CuGaSiO4 (Cc) (+3% biaxial strain in the (001) plane) was studied in DFT (r2SCAN), where its min. optical phonon freq. at Γ (imag. as negative) equals 81.87 cm⁻¹.

Within PET-OMAD-S (machine-learned potential), ordered Sn0.25Si0.75 (P3m1, No. 156) (+0.8% uniaxial strain along [11-20]) is found to have a min. optical phonon freq. at Γ (imag. as negative) of 63.13 cm⁻¹.

Within DFT (PBEsol), B4 magnesium monoxide is found to have a min. optical phonon freq. at Γ (imag. as negative) of 191.9 cm⁻¹ and a mean clamped-ion dielectric constant of 3.010. As measured, MgO (rocksalt, Fm-3m) has an electronic permittivity of 2.94.

Hg2MgPAs (P3m1, No. 156) was studied in PET-MAD-S 1.6 (machine-learned potential), where its min. optical phonon freq. at Γ (imag. as negative) equals 36.09 cm⁻¹.